Calculated properties

Formula & Symmetry & Functional & Density of states within about 0.4 eV of the Fermi energy [states/eV per atom] \\
\hline
WIr3O8 & R-3 & hybrid DFT (HSE06) & 0.170 \\